Simulation summary

monoclinic La2N2Se [C2/c, no. 15] was studied in r2SCAN+SOC, where its energy separation of the spin-split valence bands equals 0.00 meV, its valence-band spin-splitting constant equals 0.00 eV Å, its conduction-band spin splitting equals 0.00 meV and its spin-splitting coefficient α_CB equals 0.00 eV Å. Within r2SCAN+SOC, tetragonal LuCuOS [P4/nmm, no. 129] is found to have an energy separation of the spin-split valence bands of 0.00 meV, a valence-band spin-splitting constant of 0.00 eV Å, a conduction-band spin splitting of 0.00 meV and a spin-splitting coefficient α_CB of 0.00 eV Å. Within r2SCAN+SOC, triclinic C9H7FO2S [P-1, no. 2] is found to have an energy separation of the spin-split valence bands of 0.00 meV, a valence-band spin-splitting constant of 0.00 eV Å, a conduction-band spin splitting of 0.00 meV and a spin-splitting coefficient α_CB of 0.00 eV Å. triclinic C8H10F3N3O4 [P1, no. 1] was studied in r2SCAN+SOC, where its energy separation of the spin-split valence bands equals 0.00 meV and its conduction-band spin splitting equals 0.00 meV. Within r2SCAN+SOC, Ba3GeSe5 [Pnma] is found to have an energy separation of the spin-split valence bands of 0.00 meV, a valence-band spin-splitting constant of 0.00 eV Å, a conduction-band spin splitting of 0.00 meV and a spin-splitting coefficient α_CB of 0.00 eV Å. Within r2SCAN+SOC, ZnIBr [Ima2] is found to have an energy separation of the spin-split valence bands of 0.00 meV, a valence-band spin-splitting constant of 0.11 eV Å, a conduction-band spin splitting of 0.00 meV and a spin-splitting coefficient α_CB of 0.08 eV Å. monoclinic C12H9BrO [Cc, no. 9] was studied in r2SCAN+SOC, where its energy separation of the spin-split valence bands equals 0.00 meV and its conduction-band spin splitting equals 0.00 meV. Within r2SCAN+SOC, C5H8N4OS [P21/c] is found to have an energy separation of the spin-split valence bands of 0.00 meV, a valence-band spin-splitting constant of 0.00 eV Å, a conduction-band spin splitting of 0.00 meV and a spin-splitting coefficient α_CB of 0.00 eV Å. Ba3In4O9 [R32] was studied in r2SCAN+SOC, where its energy separation of the spin-split valence bands equals 0.00 meV and its conduction-band spin splitting equals 0.00 meV. monoclinic C8H10K2N2Zn [C2/c, no. 15] was studied in r2SCAN+SOC, where its energy separation of the spin-split valence bands equals 0.00 meV, its valence-band spin-splitting constant equals 0.00 eV Å, its conduction-band spin splitting equals 0.00 meV and its spin-splitting coefficient α_CB equals 0.00 eV Å. Within r2SCAN+SOC, orthorhombic CsCa2Cl5 [Immm, no. 71] is found to have an energy separation of the spin-split valence bands of 0.00 meV, a valence-band spin-splitting constant of 0.00 eV Å, a conduction-band spin splitting of 0.00 meV and a spin-splitting coefficient α_CB of 0.00 eV Å. beta-LiUO2(AsO4) was studied in r2SCAN+SOC, where its energy separation of the spin-split valence bands equals 0.00 meV, its valence-band spin-splitting constant equals 0.00 eV Å, its conduction-band spin splitting equals 0.00 meV and its spin-splitting coefficient α_CB equals 0.00 eV Å. monoclinic SrOsO5 [Cc, no. 9] was studied in r2SCAN+SOC, where its energy separation of the spin-split valence bands equals 1 meV, its conduction-band spin splitting equals 12 meV and its spin-splitting coefficient α_CB equals 0.14 eV Å. Within r2SCAN+SOC, monoclinic ScGa2AlS6 [C2/c, no. 15] is found to have an energy separation of the spin-split valence bands of 0.00 meV, a valence-band spin-splitting constant of 0.00 eV Å, a conduction-band spin splitting of 0.00 meV and a spin-splitting coefficient α_CB of 0.00 eV Å. monoclinic CaSbF5 [C2/c, no. 15] was studied in r2SCAN+SOC, where its energy separation of the spin-split valence bands equals 0.00 meV, its valence-band spin-splitting constant equals 0.00 eV Å, its conduction-band spin splitting equals 0.00 meV and its spin-splitting coefficient α_CB equals 0.00 eV Å. orthorhombic Cs2LiInAs2 [Ibam, no. 72] was studied in r2SCAN+SOC, where its energy separation of the spin-split valence bands equals 0.00 meV, its valence-band spin-splitting constant equals 0.00 eV Å, its conduction-band spin splitting equals 0.00 meV and its spin-splitting coefficient α_CB equals 0.00 eV Å.